First-principles data

With PBEsol, we obtain for a sheet of CdNi2Br6 (+2% uniaxial strain in its plane, at right angles to a shortest lattice vector) an ionization potential of 6.03 eV.

With PBE, we obtain for a two-dimensional (2D) nanosheet of CdTiCl₆ (cadmium titanium chloride) an ionization potential of 7.91 eV.

With r2SCAN, we obtain for a sheet of HfSnSeS3 an ionization potential of 6.77 eV.

Calculations on a two-dimensional (2D) nanosheet of Bi1 Sb5 Te9 (+2% uniaxial strain along the shortest lattice vector) with WC yield an ionization potential of 5.01 eV.

With HSE06, we obtain for a two-dimensional (2D) nanosheet of Hf1 Se1 Te1 (remark: doubtful) an ionization potential of 5.68 eV.

Calculations on a sheet of TeMoO6 with PBEsol (remark: doubtful) yield an ionization potential of 8.01 eV.

With PBE, we obtain for a sheet of MoSe2 an ionization potential of 5.33 eV.

With HSE06@PBE, we obtain for a two-dimensional (2D) nanosheet of ordered InSe₀.₅S₀.₅ (remark: doubtful) an ionization potential of 6.77 eV.

Calculations on a two-dimensional (2D) nanosheet of ZrSe₂ (zirconium selenide) (+2.4% uniaxial strain along the shortest lattice vector) with PBE yield an ionization potential of 5.63 eV.

With r2SCAN, we obtain for a two-dimensional (2D) nanosheet of GaTe (gallium telluride) (uniaxial strain εyy = +4%, y in-plane and ⊥ shortest lattice vector) an ionization potential of 5.41 eV.

Calculations on a two-dimensional (2D) nanosheet of Se1 Te1 Ti1 with r2SCAN (remark: doubtful) yield an ionization potential of 5.73 eV.

Calculations on a sheet of SnCdS2 with rSCAN (remark: doubtful) yield an ionization potential of 6.09 eV.

With PBE+D3, we obtain for a two-dimensional (2D) nanosheet of Bi3 S3 Sb1 Te3 (remark: doubtful) an ionization potential of 5.51 eV.

Calculations on a two-dimensional (2D) nanosheet of B2 N1 P1 (biaxially strained in plane by +3%) with PBEsol yield an ionization potential of 5.24 eV.

With PBEsol, we obtain for a sheet of GeC (+1.6% uniaxial strain along a shortest lattice vector, other dimensions held) an ionization potential of 4.94 eV.

Calculations on a two-dimensional (2D) nanosheet of CdO (cadmium oxide) (biaxially strained in plane by -1.2%) with PBE+D3(BJ) yield an ionization potential of 3.76 eV.

With PBE, we obtain for a sheet of Al2BN3 (-1% biaxial strain in its plane) an ionization potential of 5.31 eV.

With rev-vdW-DF2, we obtain for a two-dimensional (2D) nanosheet of ordered Sn₀.₅Ge₀.₅Se (biaxially strained in plane by +2.4%) an ionization potential of 5.24 eV.

Calculations on a two-dimensional (2D) nanosheet of S1 Se1 Sn1 with BLYP (remark: doubtful) yield an ionization potential of 5.74 eV.

With WC, we obtain for a sheet of ZrSSe (remark: doubtful) an ionization potential of 5.68 eV.

Calculations on a sheet of ScSbSTe2 with LAK (remark: doubtful) yield an ionization potential of 5.87 eV.

Calculations on a two-dimensional (2D) nanosheet of Ge1 Se1 (at the lattice parameters of GeS) with rev-vdW-DF2 yield an ionization potential of 4.06 eV.

With PBE, we obtain for a two-dimensional (2D) nanosheet of ordered Hf₀.₅Zr₀.₅S₂ an ionization potential of 6.44 eV.

Calculations on a two-dimensional (2D) nanosheet of ordered PbS₀.₅Se₀.₅ (+2% uniaxial strain along the shortest lattice vector) with HSEsol (remark: doubtful) yield an ionization potential of 4.69 eV.

With PBE, we obtain for a two-dimensional (2D) nanosheet of ordered Ta₀.₅Nb₀.₅SeSI₂ (εyy = +3%, other strain components zero, y in-plane and ⊥ shortest lattice vector) an ionization potential of 5.06 eV.

With LDA, we obtain for a sheet of Bi3GaSe3Te3 an ionization potential of 5.71 eV.

With PBEsol, we obtain for a two-dimensional (2D) nanosheet of Br2 Mo1 O2 (biaxially strained in plane by +1%) an ionization potential of 7.01 eV.

Calculations on a two-dimensional (2D) nanosheet of WSe₂ (tungsten selenide) with revPBE yield an ionization potential of 5.01 eV.

With PBE+D3, we obtain for a two-dimensional (2D) nanosheet of Ga2 Sb4 Se6 Te3 (remark: doubtful) an ionization potential of 4.67 eV.

Calculations on a two-dimensional (2D) nanosheet of S1 Se1 W1 (biaxially strained in plane by -2%) with PBE (remark: doubtful) yield an ionization potential of 5.75 eV.

Calculations on a two-dimensional (2D) nanosheet of SnO₂ (tin oxide) with PBEsol yield an ionization potential of 8.41 eV.

With PBEsol, we obtain for a sheet of PtSSe (remark: doubtful) an ionization potential of 5.62 eV.